optB88-vdW//rev-vdW-DF2 gives H2O(ads) → OH(ads) + H(ads) on Mo(110) at a Cl precoverage of 5.3 nm⁻² (slab area 1.12 × 10⁻¹⁴ cm² per cell) (remark: the same calculation in rev-vdW-DF2 missed its lab check on clean surfaces' barriers; any barrier to entering the layer is left out) an energy of the transition state relative to the gas-phase reactant of 0.17 eV.
RPBE//rev-vdW-DF2 gives the reaction HI* → H* + I* on Ru(0001) precovered with 2.9 tmm per nm² (1.02 nm² cell, tmm: trimethylenemethane) (remark: any barrier to entering the layer is left out) an energy of the transition state relative to the gas-phase reactant of 1.23 eV.